DFT results

Within r²SCAN+rVV10, triclinic C8H10Cu2I3NO2 (P-1) is found to have a theoretical smallest direct band-gap energy E_g,dir of 0.37 eV and a theoretical band gap including spin-orbit coupling of 0.29 eV.

tetragonal Al2GeS (I-42d) was studied in HSE, where its theoretical smallest direct band-gap energy E_g,dir equals 2.14 eV and its theoretical band gap including spin-orbit coupling equals 1.76 eV.

Within HSE, CsRb2Cd2Cl7 (I4/mmm) is found to have a theoretical smallest direct band-gap energy E_g,dir of 4.42 eV and a theoretical band gap including spin-orbit coupling of 3.89 eV.

Within HSE, monoclinic cobalt metavanadate is found to have a theoretical smallest direct band-gap energy E_g,dir of 3.25 eV.

cubic KSrHgSb (F-43m) was studied in HSE, where its theoretical smallest direct band-gap energy E_g,dir equals 1.37 eV, its theoretical band gap including spin-orbit coupling equals 1.00 eV and its theoretical direct gap E_g,dir with spin-orbit coupling included equals 1.00 eV.

Within HSE, PtC2N2H8Cl2 (P-1) is found to have a theoretical smallest direct band-gap energy E_g,dir of 3.31 eV, a theoretical band gap including spin-orbit coupling of 3.22 eV and a theoretical direct gap E_g,dir with spin-orbit coupling included of 3.23 eV.

Within HSE, monoclinic Na2AgMgF6 (P21/c) is found to have a theoretical smallest direct band-gap energy E_g,dir of 3.15 eV.

monoclinic C15H15NO3 (P21) was studied in HSE, where its theoretical smallest direct band-gap energy E_g,dir equals 5.14 eV and its theoretical band gap including spin-orbit coupling equals 5.12 eV.

Within HSE, rhombohedral Sr3GaN3 (R3m) is found to have a theoretical smallest direct band-gap energy E_g,dir of 1.98 eV and a theoretical band gap including spin-orbit coupling of 1.92 eV.

Within HSE, tetragonal SrCaS2 (P4/nmm) is found to have a theoretical smallest direct band-gap energy E_g,dir of 3.39 eV and a theoretical band gap including spin-orbit coupling of 3.36 eV.

Within HSE, tetragonal AgGa5Se8 (P-42m) is found to have a theoretical smallest direct band-gap energy E_g,dir of 1.69 eV and a theoretical band gap including spin-orbit coupling of 1.48 eV.

Within HSE, orthorhombic ZnNi2TeO6 (Pnnm) is found to have a theoretical smallest direct band-gap energy E_g,dir of 3.16 eV and a theoretical band gap including spin-orbit coupling of 3.12 eV.